compound	system	theory	remark	ΔE_seg (bulk Ir substitutional reference, negative = exothermic segregation) [eV]
Al in the symmetric tilt Σ3(112)/[11̄0] GB of fcc Ir	substituting for Ir 1.4 Å from the boundary plane, one solute atom per 0.72 nm²	DFT-r2SCAN	this method missed its lab check	-0.08
F at the Ir(111)/TiN(111) coincidence interface with Ti-terminated TiN	substituting on the most compressed Ir site, one solute atom per 1.02 nm², matched at 16:13 surface cells, rotated by 13.9°, TiN strained by 0.8% and 0.8%	DFT-r2SCAN	not checked against measurements; an idealized interface, with no sites tried inside the TiN	-0.72